Calculated properties

SrLi4As2 (R-3m, rhombohedral) | PET-OMat-S (machine-learned potential) | Hill shear modulus 33.05 GPa | Young's modulus (Voigt–Reuss–Hill average) 76.45 GPa | elastic constant C11 93.90 GPa | elastic constant C12 19.36 GPa | elastic constant C13 6.50 GPa | elastic constant C33 83.40 GPa
AlPS4 (I-4) | MACE-MPA-0 (machine-learned potential) | Hill shear modulus 15.94 GPa | Young's modulus (Voigt–Reuss–Hill average) 39.24 GPa | elastic constant C11 46.27 GPa | elastic constant C12 1.55 GPa | elastic constant C13 21.39 GPa | elastic constant C33 43.12 GPa
NiCoAu10 (I4/mmm, tetragonal) | PET-OMat-S (machine-learned potential) (remark: not the ground state) | Hill shear modulus 14.39 GPa | Young's modulus (Voigt–Reuss–Hill average) 41.72 GPa | elastic constant C11 158.5 GPa | elastic constant C12 117.2 GPa | elastic constant C13 133.1 GPa | elastic constant C33 144.7 GPa
H6S2IBr (R3m, rhombohedral) | rVV10 | Hill shear modulus 7.80 GPa | Young's modulus (Voigt–Reuss–Hill average) 19.98 GPa | elastic constant C11 37.66 GPa | elastic constant C12 13.09 GPa | elastic constant C13 12.66 GPa | elastic constant C33 12.19 GPa
V2Cu4RbCsS8 (Pm, monoclinic) | PET-OMAD-S+D3(BJ) (machine-learned potential) | Hill shear modulus 11.49 GPa | Young's modulus (Voigt–Reuss–Hill average) 30.79 GPa | highest Γ-point phonon frequency of the simulation cell 492.2 cm^-1 | excess enthalpy over a mechanical mixture of Ama2 RbCu2VS4 and Ama2 CsCu2VS4 1.172 meV per atom | νH 0.339 | speed of sound (longitudinal, polycrystalline) 3.372 km/s
TiZrGe (I4/mmm, tetragonal) | PET-OMat-S (machine-learned potential) | Hill shear modulus 59.43 GPa | Young's modulus (Voigt–Reuss–Hill average) 153.3 GPa | ΔE (vs. P-62m phase) 0.38 meV per atom | νH 0.290
Rb3CsTeHI (Imm2, orthorhombic) | DFT (PBEsol) | Hill shear modulus 5.96 GPa | Young's modulus (Voigt–Reuss–Hill average) 15.27 GPa | highest Γ-point phonon frequency of the simulation cell 698.2 cm^-1 | excess enthalpy over a mechanical mixture of I4mm Cs4TeHI and I4mm Rb4TeHI 16.88 meV per atom | νH 0.281 | speed of sound (longitudinal, polycrystalline) 2.295 km/s
Cu2AgAl3 (P4/mmm) | EAM (force field) (remark: doubtful: it relaxed to a cell whose proportions differ from the given one's by over 8%) | Hill shear modulus 34.06 GPa | Young's modulus (Voigt–Reuss–Hill average) 92.34 GPa | elastic constant C11 175.2 GPa | elastic constant C12 69.14 GPa | elastic constant C13 90.37 GPa | elastic constant C33 118.2 GPa
BiAg3S4 (I-42m, tetragonal) | PET-OMAD-S (machine-learned potential) | Hill shear modulus 9.71 GPa | Young's modulus (Voigt–Reuss–Hill average) 27.64 GPa | elastic constant C11 66.62 GPa | elastic constant C12 56.80 GPa | elastic constant C13 56.17 GPa | elastic constant C33 66.73 GPa
CoCaKH6 (F-43m, cubic) | DFT (PBEsol) | Hill shear modulus 21.37 GPa | Young's modulus (Voigt–Reuss–Hill average) 54.67 GPa | elastic constant C11 76.99 GPa | elastic constant C12 23.39 GPa | elastic constant C44 18.36 GPa
GaAgGeSe4 (I-4, tetragonal) | PET-OMat-S (machine-learned potential) | Hill shear modulus 17.27 GPa | Young's modulus (Voigt–Reuss–Hill average) 43.37 GPa | elastic constant C11 43.15 GPa | elastic constant C12 18.94 GPa | elastic constant C13 24.23 GPa | elastic constant C33 46.12 GPa
Al4CdMgO8 (F-43m, cubic) | DFT (PBEsol) | Hill shear modulus 81.52 GPa | Young's modulus (Voigt–Reuss–Hill average) 213.9 GPa | highest Γ-point phonon frequency of the simulation cell 808.9 cm^-1 | excess enthalpy over a mechanical mixture of Fd-3m CdAl2O4 and Fd-3m MgAl2O4 15.29 meV per atom | νH 0.312 | speed of sound (longitudinal, polycrystalline) 8.247 km/s
SnCa2Se3 (P-3m1, trigonal) | PET-OMAD-S (machine-learned potential) | Hill shear modulus 30.00 GPa | Young's modulus (Voigt–Reuss–Hill average) 75.18 GPa | elastic constant C11 85.85 GPa | elastic constant C12 26.42 GPa | elastic constant C13 37.53 GPa | elastic constant C33 82.00 GPa
Cu2AlBSe4 (I-4) | SevenNet-l3i5+D3(BJ) (machine-learned potential) | Hill shear modulus 25.22 GPa | Young's modulus (Voigt–Reuss–Hill average) 67.81 GPa | elastic constant C11 94.21 GPa | elastic constant C12 62.24 GPa | elastic constant C13 61.42 GPa | elastic constant C33 96.17 GPa
Sr2AuIn3 (Cm) | PET-OMat-S (machine-learned potential) | Hill shear modulus 19.23 GPa | Young's modulus (Voigt–Reuss–Hill average) 49.62 GPa | νH 0.290 | speed of sound (longitudinal, polycrystalline) 3.079 km/s | polycrystalline shear wave velocity 1.675 km/s | θD from elastic constants 181.2 K
Sn2Ge4Se2TeS3 (Cm, monoclinic) | MACE-MPA-0 (machine-learned potential) | Hill shear modulus 13.95 GPa | Young's modulus (Voigt–Reuss–Hill average) 36.37 GPa | highest Γ-point phonon frequency of the simulation cell 238.0 cm^-1 | νH 0.304 | speed of sound (longitudinal, polycrystalline) 3.115 km/s | polycrystalline shear wave velocity 1.655 km/s